crystal  system  functional  remark  result
interstitial O at the (101)[010] symmetric tilt grain boundary in θ-CuAl2  one solute atom per 0.92 nm²  DFT (PBEsol)  not checked against measurements; a lower structure of the clean boundary exists  Rice-Wang change in cleavage work per impurity atom (negative when embrittling), impurity left in place on cleavage 0.35 eV
Ta at the Σ11 symmetric tilt grain boundary of bcc Mo with boundary plane (332) and tilt axis [1-10]  one solute atom per 0.93 nm²  r2SCAN meta-GGA  only its sign was checked against measurements  Rice-Wang change in cleavage work per impurity atom (negative when embrittling), impurity left in place on cleavage 0.29 eV; segregation-induced change in ideal work of fracture per unit area, solute staying at its as-cleaved site 0.05 J/m2
Co solute at the (11-24)[1-100] symmetrical tilt grain boundary in hcp Ru  one solute atom per 0.65 nm²  RPBE  only its sign in r2SCAN was checked against measurements  Rice-Wang change in work of separation per solute atom, solute at its most stable site on either fracture surface (negative if embrittling) -0.34 eV
S at an Al site of the [-111] Σ7 (321) symmetric tilt grain boundary in NiAl with the CsCl structure  one solute atom per 0.92 nm²  DFT (PBEsol)  not checked against measurements  Rice-Wang change in work of separation per solute atom, solute at its most stable site on either fracture surface (negative if embrittling) -1.68 eV
sigma-5 (210)[001] symmetric tilt grain boundary in fcc Ir with F impurity  one solute atom per 0.83 nm²  RPBE  only its sign in r2SCAN was checked against measurements; a lower, rearranged form isn't counted; the fracture surfaces are metastable  Rice-Wang change in cleavage work per impurity atom (negative when embrittling), impurity left in place on cleavage -2.70 eV
Cl at the coincidence interface of Mo(110) with Ti-terminated TiN(111)  one solute atom per 0.98 nm², matched at 14:13 surface cells, rotated by 0.8°, TiN strained by 0.2% and -2.7%  RPBE  the same calculation in r2SCAN missed its lab check; an idealized interface, with no sites tried inside the TiN  effect of solute on work of separation, per solute atom, Rice-Wang (positive = cohesion-enhancing, negative = embrittling), TiN-side fracture surface carrying the solute -5.36 eV
B-segregated W(001)/TiN(001) coincidence interface  one solute atom per 0.80 nm², matched at 8:9 surface cells, rotated by 45°, TiN strained by -0.2% and -0.2%  DFT (PBEsol)  the same calculation in r2SCAN missed its lab check; an idealized interface, with no sites tried inside the TiN  effect of solute on work of separation, per solute atom, Rice-Wang (positive = cohesion-enhancing, negative = embrittling), TiN-side fracture surface carrying the solute 3.72 eV
Cl at the coincidence-site-lattice (CSL) interface of Cu(111) and trigonal Ta2N(0001) with Ta termination  one solute atom per 0.72 nm², matched at 13:9 surface cells, rotated by 13.9°, Ta2N strained by -1.2% and -1.2%  RPBE  the same calculation in r2SCAN missed its lab check; an idealized interface, with no sites tried inside the Ta2N; the conductor would break within itself first  effect of solute on work of separation, per solute atom, Rice-Wang (positive = cohesion-enhancing, negative = embrittling), Ta2N-side fracture surface carrying the solute -4.35 eV